- fluorine-on-oxygen substitutional defect in amorphous indium-gallium-zinc oxide (In:Ga:Zn molar ratio of 4:2:3), O site with d(O–Ga) = 1.85 Å and d(O–In) = 2.09, 2.14 Å in the defect-free cell: r²SCAN (remark: a learned potential made the glass; not checked against measurements; one site in one model) O vacancy filling energy relative to ½F2 (q = 0 empty, q = +1 filled, EF at the CBM, negative if exothermic) -5.14 eV, O vacancy filling energy relative to ½F2 (q = +2 empty, q = +1 filled, EF at the CBM, negative if exothermic) -4.53 eV
- single Ni atom on freestanding graphene with a H-terminated four-atom hole (one C and its three neighbours), one H on each of 6 rim atoms: HSE06+rVV10 on r²SCAN+rVV10 geometries (remark: not checked against measurements; leaving the opening costs more) penetration barrier through the sheet from the landing site 0.60 eV
- added hydrogen atom in amorphous MoN, in one cell, at the highest saddle of the easiest endless path, with nearby atoms Mo 1.70, Mo 1.76, Mo 1.78, N 1.92 Å away: r²SCAN (remark: a learned potential made the glass) imaginary vibrational frequency of H in the fixed host (lowest of three modes) 554 cm⁻¹, frequency of the second-lowest of the three hydrogen vibrational modes with the host held fixed 1720 cm-1, ω_max of the three H vibrational modes in the frozen-host approximation 2086 cm-1
- Cl adsorbed on clean NiAl(110), coverage 8.7 nm⁻², cell area 0.92 nm²: r²SCAN+rVV10 number of broken back bonds per cell 0.0
- vertical stack of 4 WSe2 monolayers arranged as AbA CaC AbA BaB, bottom-up stacking notation, uppercase anions: HSE06 on r²SCAN+rVV10 geometries (remark: not checked against measurements) projected weight of the lowest-energy conduction band state on layer 1 from the bottom 13 %, projected weight of the lowest-energy conduction band state on layer 2 from the bottom 38 %, projected weight of the lowest-energy conduction band state on layer 3 from the bottom 34 %, projected weight of the lowest-energy conduction band state on layer 4 from the bottom 15 %
- gaseous W(CO)5(N2)⁻, doublet, in loosely held pieces, anion of: pentacarbonyl(dinitrogen)tungsten: ωB97X-D3(BJ) net atomic charge of tungsten in the Hirshfeld scheme -0.06 e, spin population (Hirshfeld) of the tungsten atom 0.36
- monoclinic ZrO2 in P21/c, Cl_O defect, ground-state structure at each charge state q: HSE (remark: not checked against measurements) donor level (0/+) above Ev 4.88 eV, ∂(ε(+1/0) − E_VBM)/∂P 10 meV/GPa, shift per unit pressure of the (+1/0) trap depth measured from the conduction band edge, EC − ET -14 meV/GPa
- hydroxylated monoclinic HfO2(-111) surface (2.3 terminal OH/nm², 2.3 bridging OH/nm²), surface Hf atom (bonded to 6 O, and to S of the adsorbate; 1.8 Å below the adsorbate-free surface's top heavy atom) beside intact adsorbed H2S, coverage 0.76 × 10¹⁴ cm⁻²: r²SCAN ΔSCF on r²SCAN+rVV10 geometries (remark: its lab check passed, but had no case like this; less sure for a transition metal in a compound) Hf 4f7/2 core-level shift with respect to the substrate line 0.11 eV, initial-state contribution to the Hf 4f7/2 core-level shift relative to the substrate peak 0.10 eV, ΔBE_final(Hf 4f7/2) vs. substrate peak 0.01 eV
- the reaction SiI2N(C(CH3)(NCH(CH3)2))(CH(CH3)2)* → SiIN(C(CH3)(NCH(CH3)2))(CH(CH3)2)* + I* on Ni-terminated δ-Ni2Si(100) (axes b < a < c): rev-vdW-DF2 transition-state Si–I bond length for the bond being broken 3.55 Å, TS imaginary mode frequency with a frozen slab (absolute value) 47 cm-1, q_ads(TS), net Bader charge -0.15 e, zero-point energy correction to the forward activation energy -0.02 eV
- gaseous TiCl2(NH3), name: amminedichlorotitanium: B2GP-PLYP-D3(BJ)//ωB97X-D3(BJ) (remark: the singlet is spin-contaminated, so the true gap is probably about twice this) singlet–triplet splitting ΔEST (singlet minus triplet, no ZPE) 0.36 eV
- Cu in Fm-3m, free-standing 1.57 nm diameter [110] nanowire, 43 atoms per repeat, 300 K, current along the wire: PBEsol on rescaled r²SCAN geometries (remark: not checked against measurements) G_ball 28.6 G₀, conductance per unit cross-section in the ballistic limit 1.15 ×10¹⁵ S/m², conductance per unit cross section relative to bulk in the ballistic limit 0.971, electrical conductivity normalized to the bulk value for the same constant relaxation time 0.870
- (2×1) Ge(100) with Cl on every dimer atom, one each, etch step H(g) → H (on its neighbour Ge), with the surface's Ge-Ge parted (the first reaction of H• near the Ge-Ge back bond of (*Ge)2(*GeCl)GeCl), cell area 1.28 nm²: rev-vdW-DF2//r²SCAN+rVV10 (remark: not checked against measurements) adsorption energy E_ads prior to reaction, with negative values for exothermic adsorption -0.07 eV, E(product) − E(separated reactants) -1.22 eV
- Ru in P63/mmc, pure shear stress on the (0001) plane in the [1-100] direction: RPBE (remark: the same calculation in r2SCAN missed its lab check) ideal shear strength τ_max (first peak of true stress vs. strain) 15.8 GPa
- Co(tmeda)Cl2 adsorbed on Co/Si-terminated CoSi(100), tmeda: tetramethylethylenediamine: detailed balance with unit sticking on RPBE//rev-vdW-DF2 (remark: the same calculation in rev-vdW-DF2 missed its lab check on binding energies) desorption rate constant at 200 °C, log10(k/s⁻¹) 9.7, desorption rate constant at 300 °C, log10(k/s⁻¹) 11.6, desorption rate constant at 400 °C, log10(k/s⁻¹) 13.0
- As dangling bond (backed by three Ga) near the interface of HfO2 on GaAs(110), interface 2: lower (110) face of GaAs abutting HfO2, 1.1 Å into GaAs: HSE (remark: one site in one model; this method missed its lab check) Fermi contact coupling of 75As at the atom carrying the most spin, charge state 0 155.3 MHz
- one He atom on free-standing pristine graphene: HSE06-D3(BJ) on r²SCAN+rVV10 geometries (remark: r2SCAN+rVV10 missed its lab check on the few such cases measured; partly strain, at r2SCAN+rVV10's lattice constant) energy at the top of the permeation barrier, measured from the gas-phase level 10.33 eV, diffusion barrier through the sheet, starting from the physisorption site 10.35 eV
- transition state of the gas-phase ligand exchange Si(CH3)3(N(CH3)2) + Al(CH3)3 → Si(CH3)4 + Al(N(CH3)2)(CH3)2, singlet reaction channel: ωB97X-D3(BJ) length of the Si-N bond being cleaved 2.08 Å, order of the breaking silicon-nitrogen bond from Mayer analysis 0.54, length of the Al-C bond being cleaved 2.12 Å, order of the breaking aluminum-carbon bond from Mayer analysis 0.56, d(Si–C) of the forming bond 2.22 Å, forming-bond Si-C Mayer BO 0.59
- reaction NbF5(g) + 13/2 SiH3Cl(g) → NbSi2(s) + 5/4 SiF4(g) + 13/4 SiH2Cl2(g) + 13/2 H2(g): rev-vdW-DF2 (remark: this method missed its lab check, putting depositions too far uphill) ΔE_elec of reaction -4.02 eV, Gibbs free energy of reaction at 200 °C and 1 bar partial pressure of each gas -5.54 eV, Gibbs free energy of reaction at 300 °C and 1 bar partial pressure of each gas -5.82 eV, Gibbs free energy of reaction at 400 °C and 1 bar partial pressure of each gas -6.11 eV
- O vacancy in the vicinity of the a-InGaZnO4/a-SiO2 interface (model no. 2), 1.8 Å into the amorphous SiO2 from interface 2, total charge 0, reaction: the O vacancy + H2 → 2 H on its cations: HSE (remark: one path at one site in one model; may include a change elsewhere in the stack; not checked against measurements) activation energy of the forward reaction 1.81 eV, ETS − EFS 2.01 eV, reaction energy -0.20 eV
- gaseous SnCl3(NMe2)⁻, doublet, anion of: trichloro(dimethylamido)tin: ωB97X-D3(BJ) Hirshfeld spin on the dimethylamide ligand 0.06
- Ga_Si in TaSi2(10-12) (Si termination, depth 4.2 Å): RPBE on rescaled rev-vdW-DF2 geometries (remark: the same calculation in rev-vdW-DF2 missed its lab check on pure metals) substitutional incorporation energy (Ga source: gaseous GaH3 minus 3/2 H2, Si sink: crystalline Si) -0.59 eV
- amorphous In-Ga oxide (In:Ga = 1:5), O atom (bonded to 4 Ga; 2.85 Å from the defect) at an O vacancy holding two H (charge +2; as one H on metal and a hydroxyl; the missing O was bonded to 1 In and 3 Ga; nearest metals Ga at 1.9 Å, Ga at 2.2 Å, Ga at 2.3 Å, In at 2.5 Å and Ga at 3.6 Å): r²SCAN (remark: such values missed their lab check; a learned potential made the glass) ¹⁷O QCC (C_Q) -4.28 MHz, quadrupolar asymmetry parameter ηQ 0.51
- β-Si3N4(0001) with 6.0 OH and 6.0 NH per nm², band of the bend of NH bonded to two Si (mixed with the torsion of OH bonded to Si; bend of OH bonded to Si; the lower in wavenumber of 2 such; 9 modes per cell), 1.5 nm² cell: GGA-PBEsol (remark: not checked against measurements) surface-normal component of the infrared intensity per cell 21 km/mol
- CoSi2 in Fm-3m, fluorite-type structure, under a constant hydrostatic tension of 2 GPa, in tension along [111], other stresses relaxed, stress and strain counted from the hydrostatic state: GGA-PBEsol true stress at 1% tensile strain 2.33 GPa, true stress at 2.5% tensile strain 5.49 GPa, true stress at 5% tensile strain 9.79 GPa, true stress at 7.5% tensile strain 11.9 GPa, true stress at 8.8% tensile strain 12.2 GPa, true stress at 10% tensile strain 12.7 GPa
- Sn on In's site with added H near the interface of amorphous HfO2 on amorphous In2O3, 3.0 Å into the amorphous In2O3 from interface 1: HSE (remark: one site in one model; a metastable level; the glass itself may hold the carrier; this method missed its lab check) defect level (+3/+2) above EV of a-In2O3 0.21 eV
- a-InGaZnO (In:Ga:Zn = 3:1:2), 36 In atoms, quenched, defect-free, sample ID 6: r²SCAN (remark: not checked against measurements; a learned potential made the glass) site-to-site standard deviation of the initial-state indium 1s core-level shift 0.24 eV, minimum initial-state In 1s binding energy shift relative to the mean -0.49 eV, highest In 1s binding energy shift from the atoms' average in the initial-state approximation 0.47 eV
- amorphous indium gallium oxide with an atomic In:Ga ratio of 1:2, O atom (bonded to 1 In and 2 Ga; to 2 In and 2 Ga without the defect; 3.33 Å from the defect) at interstitial H (charge -1; as a hydroxyl; nearest metals In at 2.6 Å, In at 2.8 Å, Ga at 2.9 Å, Ga at 3.0 Å and Ga at 3.4 Å): r²SCAN (remark: not checked against measurements; a learned potential made the glass; metals trap two of the electrons, and in HSE06 such forms are almost never as stable as charge +1; without the cell's charged background, about 0.2 eV higher per unit of positive charge; with the core hole its sign may differ) initial-state chemical shift of the O 1s binding energy from its mean in the defect-free film -0.40 eV, defect-induced initial-state shift in the O 1s binding energy of the same atom -0.41 eV
- ZrO2 (polar orthorhombic Pca2₁) doped with Zn on 3.12% of the cation sublattice and charge-balanced by vacancies on 1.56% of O sites, zero stress, single Zr31ZnO63 SQS, single domain, axis 1 ∥ long axis, axis 3 ∥ P (fluorite reference): LDA (remark: not checked against measurements) piezoelectric tensor component e33 -1.67 C/m², piezoelectric tensor component e31 -1.14 C/m², piezoelectric tensor component e32 -1.77 C/m², piezoelectric tensor component e15 -0.14 C/m², piezoelectric tensor component e24 0.74 C/m²
- clean Mo(110), one impact of a neutral 35 eV Ar atom, θ = 0° from the surface normal, impact parameter b = 0.87 Å (Mo, top layer) and 0.84 Å (Mo, depth 2.1 Å), T_slab = 0 K, depth = 0 at the topmost host atom, negative above: r²SCAN molecular dynamics (remark: one trajectory, not a mean) slab kinetic energy at 137.7 fs 5.03 eV, slab kinetic energy at 179.3 fs 6.74 eV
- amorphous InGaZnO4 generated with a cooling rate of 270 K/ps, O atom (bonded to 1 In and 2 Ga at 1.87 to 2.13 Å), quenched, defect-free, sample ID 1: r²SCAN (remark: such values missed their lab check; a learned potential made the glass) ¹⁷O QCC (C_Q) 6.02 MHz, quadrupolar asymmetry parameter ηQ 0.25
- (2×1) Si(100) with one chlorine atom chemisorbed on each atom of the surface dimers, etch step (*Si)2(*SiCl)SiCl + HF(g) → (*Si)2(*SiCl)SiF + HCl(g) (HF replacing Cl), in-plane cell area of 1.18 nm²: r²SCAN+rVV10 (remark: not checked against measurements) adsorption energy ΔE_ads of the unreacted species (more negative = more strongly bound) -0.17 eV, net energy change from isolated reactants to isolated products -0.17 eV, reaction energy ΔEr (free reactants to adsorbed products, desorption excluded) -0.34 eV, desorption energy of the gas-phase product 0.17 eV
- a-InGaZnO (In:Ga:Zn = 1:1:2), O atom (bonded to 1 In, 1 Ga and 1 Zn; to 2 In, 1 Ga and 1 Zn without the defect; 2.63 Å from the defect) at an O vacancy holding one H (charge -1; as H on metal; the missing O was bonded to 1 In, 1 Ga and 2 Zn; nearest metals In at 1.7 Å, In at 2.1 Å, Zn at 2.2 Å, Ga at 2.7 Å and Zn at 3.2 Å): r²SCAN (remark: not checked against measurements; a learned potential made the glass; metals trap two of the electrons, and in HSE06 such forms are almost never as stable as charge +1; includes a lasting rearrangement of the glass; without the cell's charged background, about 0.2 eV higher per unit of positive charge; with the core hole its sign may differ) initial-state chemical shift of the O 1s binding energy from its mean in the defect-free film -0.20 eV, defect-induced initial-state shift in the O 1s binding energy of the same atom -0.27 eV